{"compound": "low-density amorphous structure of InGaZnO4 at 4.75 grams per cubic centimetre", "system": "Zn atom (bonded to 3 O at 1.86 to 1.87 Å), quenched sample no. 1, free of defects", "method": "r2SCAN", "remark": "such values missed their lab check; a learned potential made the glass", "zinc-67 quadrupolar coupling C_Q [MHz]": 57.3, "quadrupolar asymmetry parameter ηQ": 0.10}
{"compound": "amorphous In-Ga-Zn-O (In:Ga:Zn = 1:1:2)", "system": "Zn atom (neighbours O at 2.02, 2.10, 2.15 and 2.27 Å; H at 1.69 Å; nearest metal In at 3.01 Å; 1.69 Å from the defect) at an O vacancy holding two H (charge 0; as two H on metals; the missing O was bonded to 1 In and 3 Zn; nearest metals Zn at 1.8 Å, In at 2.1 Å, Zn at 2.1 Å, Zn at 2.6 Å and Zn at 3.5 Å)", "method": "HSE06 on r2SCAN geometries", "remark": "such values missed their lab check; a learned potential made the glass", "zinc-67 quadrupolar coupling C_Q [MHz]": -13.2, "quadrupolar asymmetry parameter ηQ": 0.19}
{"compound": "amorphous In-Ga-Zn-O (In:Ga:Zn = 2:1:1)", "system": "Zn atom (bonded to 3 O at 1.86 to 1.92 Å), quenched sample no. 7, free of defects", "method": "r2SCAN", "remark": "such values missed their lab check; a learned potential made the glass", "zinc-67 quadrupolar coupling C_Q [MHz]": 51.5, "quadrupolar asymmetry parameter ηQ": 0.43}
{"compound": "amorphous In-Ga-Zn oxide (In:Ga:Zn = 3:1:2)", "system": "Zn atom (bonded to 4 O; to 5 O without the defect; 3.44 Å from the defect) at an O vacancy (charge +2; the missing O was bonded to 2 In and 1 Ga; nearest metals Ga at 2.4 Å, In at 2.6 Å, Ga at 3.2 Å, In at 3.3 Å and Zn at 3.4 Å)", "method": "r2SCAN", "remark": "such values missed their lab check; a learned potential made the glass", "zinc-67 quadrupolar coupling C_Q [MHz]": -29.1, "quadrupolar asymmetry parameter ηQ": 0.60}
{"compound": "a-In-Zn-O (cation ratio In:Zn = 1:3)", "system": "Zn atom (bonded to 4 O; 3.74 Å from the defect) at an O vacancy (charge 0; the missing O was bonded to 2 In and 2 Zn; nearest metals Zn at 1.5 Å, In at 1.9 Å, In at 2.4 Å, Zn at 2.6 Å and Zn at 3.0 Å)", "method": "LAK on r2SCAN geometries", "remark": "such values missed their lab check; a learned potential made the glass; it may ionize in a larger cell; includes a lasting rearrangement of the glass", "zinc-67 quadrupolar coupling C_Q [MHz]": -25.5}
{"compound": "amorphous In-Ga-Zn-O (In:Ga:Zn = 4:2:3)", "system": "Zn atom (bonded to 4 O; 3.21 Å from the defect) at an O vacancy holding two H (charge 0; as two H on metals; the missing O was bonded to 4 In; nearest metals In at 2.1 Å, In at 2.2 Å, In at 2.6 Å, In at 2.6 Å and In at 3.3 Å)", "method": "LAK on r2SCAN geometries", "remark": "such values missed their lab check; a learned potential made the glass", "zinc-67 quadrupolar coupling C_Q [MHz]": -23.2}
{"compound": "amorphous In-Ga-Zn-O (In:Ga:Zn = 1:1:4)", "system": "Zn atom (bonded to 5 O at 1.94 to 2.21 Å), quenched sample no. 3, free of defects", "method": "r2SCAN with semicore states", "remark": "such values missed their lab check; a learned potential made the glass", "zinc-67 quadrupolar coupling C_Q [MHz]": 18.2}
{"compound": "amorphous In-Ga-Zn-O (In:Ga:Zn = 5:1:6)", "system": "Zn atom (neighbours O at 1.91, 1.94 and 2.01 Å; H at 1.68 Å; nearest metal Zn at 2.91 Å; 1.68 Å from the defect) at interstitial H (charge -1; as H on metal; nearest metals Zn at 1.7 Å, In at 2.0 Å, In at 2.8 Å, In at 3.0 Å and Zn at 3.1 Å)", "method": "LAK on r2SCAN geometries", "remark": "such values missed their lab check; a learned potential made the glass; usually not the lowest form at this charge", "zinc-67 quadrupolar coupling C_Q [MHz]": -18.1, "quadrupolar asymmetry parameter ηQ": 0.43}
{"compound": "a-In-Zn-O (cation ratio In:Zn = 1:5)", "system": "Zn atom (bonded to 4 O at 1.92 to 1.98 Å), quenched sample no. 1, free of defects", "method": "r2SCAN with semicore states", "remark": "such values missed their lab check; a learned potential made the glass", "zinc-67 quadrupolar coupling C_Q [MHz]": 18.2}
{"compound": "amorphous In-Ga-Zn oxide (In:Ga:Zn = 2:1:2)", "system": "Zn atom (bonded to 4 O; to 5 O without the defect; 2.67 Å from the defect) at an O vacancy (charge +2; the missing O was bonded to 2 In and 1 Zn; nearest metals In at 2.1 Å, In at 2.4 Å, Zn at 2.7 Å, Ga at 3.1 Å and Zn at 3.4 Å)", "method": "HSE06 on r2SCAN geometries", "remark": "such values missed their lab check; a learned potential made the glass", "zinc-67 quadrupolar coupling C_Q [MHz]": 13.2}
{"compound": "amorphous In-Ga-Zn-O (In:Ga:Zn = 1:3:6)", "system": "Zn atom (bonded to 4 O; 3.77 Å from the defect) at an O vacancy holding one H (charge +1; as H on metal; the missing O was bonded to 2 Ga and 2 Zn; nearest metals Ga at 1.8 Å, Ga at 2.3 Å, Zn at 2.3 Å, Zn at 2.5 Å and Zn at 3.2 Å)", "method": "r2SCAN", "remark": "such values missed their lab check; a learned potential made the glass", "zinc-67 quadrupolar coupling C_Q [MHz]": 22.5, "quadrupolar asymmetry parameter ηQ": 0.89}
{"compound": "a-In-Zn-O (cation ratio In:Zn = 1:1)", "system": "Zn atom (bonded to 4 O; 3.04 Å from the defect) at interstitial H (charge -1; as a hydroxyl; nearest metals Zn at 2.0 Å, In at 2.4 Å, In at 2.7 Å, In at 2.7 Å and In at 3.0 Å)", "method": "LAK on r2SCAN geometries", "remark": "such values missed their lab check; a learned potential made the glass; metals trap two of the electrons, and in HSE06 such forms are almost never as stable as charge +1", "zinc-67 quadrupolar coupling C_Q [MHz]": 36.0}
{"compound": "a-Ga-Zn-O (cation ratio Ga:Zn = 1:5)", "system": "Zn atom (bonded to 4 O; 2.50 Å from the defect) at interstitial H (charge -1; as a hydroxyl; nearest metals Zn at 2.5 Å, Zn at 2.6 Å, Zn at 2.7 Å, Zn at 3.0 Å and Zn at 3.0 Å)", "method": "LAK on r2SCAN geometries", "remark": "such values missed their lab check; a learned potential made the glass; it may ionize in a larger cell; metals trap two of the electrons, and in HSE06 such forms are almost never as stable as charge +1; the sign means little, as η is near 1", "zinc-67 quadrupolar coupling C_Q [MHz]": -31.5}
{"compound": "a-Ga-Zn-O (cation ratio Ga:Zn = 1:2)", "system": "Zn atom (bonded to 5 O; to 4 O without the defect; 2.45 Å from the defect) at interstitial H (charge -1; as a hydroxyl; nearest metals Zn at 2.3 Å, Zn at 2.4 Å, Ga at 2.6 Å, Ga at 2.6 Å and Ga at 2.9 Å)", "method": "LAK on r2SCAN geometries", "remark": "such values missed their lab check; a learned potential made the glass; metals trap two of the electrons, and in HSE06 such forms are almost never as stable as charge +1", "zinc-67 quadrupolar coupling C_Q [MHz]": 14.8}
{"compound": "amorphous In-Ga-Zn oxide (In:Ga:Zn = 2:1:3)", "system": "Zn atom (bonded to 5 O; to 6 O without the defect; 2.53 Å from the defect) at an O vacancy (charge +2; the missing O was bonded to 1 In, 1 Ga and 2 Zn; nearest metals Zn at 1.8 Å, In at 2.1 Å, Zn at 2.5 Å, Ga at 2.7 Å and Zn at 3.1 Å)", "method": "HSE06 on r2SCAN geometries", "remark": "such values missed their lab check; a learned potential made the glass; includes a lasting rearrangement of the glass", "zinc-67 quadrupolar coupling C_Q [MHz]": -14.9}
{"compound": "amorphous In-Ga-Zn oxide (In:Ga:Zn = 2:2:1)", "system": "Zn atom (bonded to 5 O at 2.01 to 2.28 Å), defect-free, quenched sample 2", "method": "r2SCAN with semicore states", "remark": "such values missed their lab check; a learned potential made the glass", "zinc-67 quadrupolar coupling C_Q [MHz]": -15.7}